Simulation summary

Compound, System, Functional, Remark, Gibbs energy of the product complex relative to the separated reactants (25 °C) [kJ/mol]
F⁻-induced Ge–Si bond scission in the SiGe model cluster GeH(OH)2-SiH3 in water, "extra explicit waters: 3, etchant: 1 M, mechanism: associative", ωB97M-V/C-PCM//B3LYP-D4, this method missed its lab check, -13.2
reaction of the HF2⁻ anion with GeCl(OH)2–OGeH3 (model compound for GeO2) that cleaves the Ge–O linkage in water, "extra explicit waters: 3, etchant: 1 M, mechanism: associative", ωB97M-V/SMD//B3LYP-D4, this method missed its lab check, -11.1
Si–N scission of a water-solvated silicon nitride cluster (Si(NH2)(OH)2-N(SiH3)2) by HF in combination with the H3O⁺ cation, "reactants plus 3 explicit H2O, preformed etchant complex conc. 1 M, associative mechanism", r2SCAN-D4/SMD//B3LYP-D4, this method missed its lab check, -81.1
breaking of the Si–N bond by an aqueous HF2⁻ ion in a Si(OSiH3)(NH2)2-NHSiH3 cluster representing silicon oxynitride, "extra explicit waters: 3, etchant: 1 M, mechanism: associative", LC-ωPBE-D3(BJ)/SMD//B3LYP-D4, this method missed its lab check, -40.8
aqueous cleavage of the Si-Si bond of Si(SiH3)(CH3)(OH)-SiH3 (a cluster model of silicon with carbon) by HF2⁻, "extra explicit waters: 3, etchant: 1 M, mechanism: associative", DLPNO-CCSD(T)/CBS//B3LYP-D4 plus ωB97M-V/SMD solvation, this method missed its lab check, -100.1
cleavage of the Zr-O bond in Zr(OH)3-OSi(OH)3 (a model cluster for Zr silicate) by aqueous HF, "3 additional explicit water molecules, 1 M etchant, pathway in which the metal first binds the incoming group", ωB97M-V/SMD//B3LYP-D4, "this method missed its lab check; includes the metal's uptake of water; the metal may hold too few waters; forms with a further bridge, which can be much lower, were left out", -58.5
Si–O bond-breaking step in the wet etching of SiO2 (modeled by the SiF3-OSiH3 cluster) by aqueous HF with acetic acid, "reactants plus 3 explicit H2O, preformed etchant complex conc. 1 M, associative mechanism", LC-ωPBE-D3(BJ)/SMD//B3LYP-D4, this method missed its lab check, 5.2
breaking of the germanium–germanium bond in Ge(GeH3)(OH)2-GeH3 (a molecular model of germanium) by the OH⁻ anion with the N(CH3)4⁺ cation in water, "reactants plus 3 explicit H2O, preformed etchant complex conc. 1 M, associative mechanism", r2SCAN-D4/SMD//B3LYP-D4, this method missed its lab check, -8.6
aqueous cleavage of the Si-O bond of Si(OSi(OH)3)(OH)2-OSi(OH)3 (a cluster model of SiO2) by HF with H3O⁺, "reactants plus 3 explicit H2O, preformed etchant complex conc. 1 M, associative mechanism", ωB97M-V/C-PCM//B3LYP-D4, this method missed its lab check, 4.7
Si–N scission of a water-solvated silicon nitride cluster (SiF3-N(SiH3)2) by H3PO4 in combination with the H3O⁺ cation, "reactants plus 3 explicit H2O, preformed etchant complex conc. 1 M, associative mechanism", LC-ωPBE-D3(BJ)/SMD//B3LYP-D4, this method missed its lab check, -11.4
H2SO4-facilitated water attack on cluster-modeled SiO2 (SiF3-OSiH3) with Si-O bond rupture in an aqueous medium, "reactants plus 3 explicit H2O, preformed etchant complex conc. 1 M, associative mechanism", PBE0-D3(BJ)/SMD//B3LYP-D4, this method missed its lab check, 37.1
aqueous cleavage of the Al-O bond of Al(OH)2(H2O)-OSi(OH)3 (a cluster model of a silicate of Al) by HO2⁻ (keeping its O-O bond), "3 additional explicit water molecules, 1 M etchant, pathway in which the metal first binds the incoming group", ωB97M-V/SMD//B3LYP-D4, "this method missed its lab check; includes the metal's uptake of water; the metal may hold too few waters; forms with a further bridge, which can be much lower, were left out", -39.3
wet-etch step in which aqueous HF2⁻ and NH4⁺ together break the Al-N bond of the AlN model Al(OH)2(H2O)-NHAl(OH)2(H2O), "3 additional explicit water molecules, 1 M preassociated etchant, incoming ligand binds to the metal first", PBE0-D3(BJ)/SMD//B3LYP-D4, "this method missed its lab check; includes the metal's uptake of water; the metal may hold too few waters; forms with a further bridge, which can be much lower, were left out", -101.1
Si–C bond cleavage in Si(OH)3-CH2SiH3 (SiC or SiCO cluster model) via acid hydrolysis with H3O⁺ in water, "3 additional explicit water molecules, 1 M etchant, dissociative pathway", ωB97M-V/SMD//B3LYP-D4, "this method missed its lab check; probably too high, as the hydronium must stay beside the bond", -37.4
the aqueous cleavage of the Si-N bond of SiF2-NH in the ring SiF2NH(SiH2NH)2 (a cluster model of silicon nitride) by acid hydrolysis with H3O⁺, "3 further explicit waters, etchant at 1 mol/L, associative path", ωB97M-V/C-PCM//B3LYP-D4, this method missed its lab check, -61.9
HCl-mediated Al–Sb bond scission in the AlSb model cluster Al(OH)2(H2O)-SbH2 in water, "3 additional explicit water molecules, 1 M preassociated etchant, incoming ligand binds to the metal first", LC-ωPBE-D3(BJ)/SMD//B3LYP-D4, this method missed its lab check; includes the metal's uptake of water; the metal may hold too few waters, -87.2
the aqueous cleavage of the Ti-O bond of Ti(OH)3-OTi(OH)3 (a cluster model of TiO2) by HCl, "3 further explicit waters, etchant at 1 mol/L, its parts already together, a path on which the metal first binds the new group", ωB97M-V/SMD//B3LYP-D4, "this method missed its lab check; includes the metal's uptake of water; the metal may hold too few waters; forms with a further bridge, which can be much lower, were left out", 22.9
aqueous cleavage of the Hf-O bond of Hf(OH)3-OY(OH)2(H2O) (a cluster model of doped or mixed HfO2) by HF with H3O⁺, "3 additional explicit water molecules, 1 M preassociated etchant, incoming ligand binds to the metal first", PBE0-D3(BJ)/SMD//B3LYP-D4, "this method missed its lab check; includes the metal's uptake of water; the metal may hold too few waters; forms with a further bridge, which can be much lower, were left out", -169.9
reaction of the HF2⁻ anion with Ti(OH)2F–OTi(OH)3 (model compound for TiO2) that cleaves the Ti–O linkage in water, "3 additional explicit water molecules, 1 M etchant, pathway in which the metal first binds the incoming group", ωB97M-V/C-PCM//B3LYP-D4, "this method missed its lab check; includes the metal's uptake of water; the metal may hold too few waters; forms with a further bridge, which can be much lower, were left out", -53.4
the aqueous cleavage of the Si-Si bond of SiH2(OH)-Si(SiH3)3 (a cluster model of silicon) by HF2⁻, "3 further explicit waters, etchant at 1 mol/L, associative path", ωB97M-V/C-PCM//B3LYP-D4, this method missed its lab check, -95.0
"attack of aqueous F⁻, accompanied by NH4⁺, on SiGe (modeled by the Si(GeH3)(OH)2-GeH3 cluster) with rupture of the Si–Ge bond", "reactants plus 3 explicit H2O, preformed etchant complex conc. 1 M, associative mechanism", LC-ωPBE-D3(BJ)/SMD//B3LYP-D4, this method missed its lab check, -67.0
"SiO2 etching in water (cluster SiF3-OSiH3, Si-O bond broken by 2 HF)", "reactants plus 3 explicit H2O, preformed etchant complex conc. 1 M, associative mechanism", PBE0-D3(BJ)/SMD//B3LYP-D4, this method missed its lab check, 3.9
Si-Si bond scission by HF(aq) in SiH2(OH)-Si(GeH3)3 (a molecular model of SiGe), "extra explicit waters: 3, etchant: 1 M, mechanism: associative", ωB97M-V/C-PCM//B3LYP-D4, this method missed its lab check, -80.2
aqueous Si-H bond oxidation with AcOOH as the oxidant in the Si(GeH3)2(OH)-H cluster used to model SiGe, "3 additional explicit water molecules, 1 M etchant, stepwise oxidation", LC-ωPBE-D3(BJ)/SMD//B3LYP-D4, this method missed its lab check, -428.4